Ir2TeSeF2 (P3m1), (1+1) SL by r2SCAN+D3(BJ) -> directional harmonic mean hole mass ⟨1/mh*⟩⁻¹ 0.593 m_0
Ga4TeSeS2 (P3m1), (3+3) SL by r2SCAN+D3(BJ) -> directional harmonic mean hole mass ⟨1/mh*⟩⁻¹ 0.278 m_0
titanium dioxide (TiO2) (I41/amd) by hybrid DFT (HSE06) (remark: doubtful) -> directional harmonic mean hole mass ⟨1/mh*⟩⁻¹ 1.288 m_0; vs lab value: TiO2 (anatase, I41/amd): hole mass = 0.8 m_e (298 K)
AlGaS2Te (Imm2), 1 + 1 superlattice by TASK -> directional harmonic mean hole mass ⟨1/mh*⟩⁻¹ 1.958 m_0, median energy of optical transitions 7.151 eV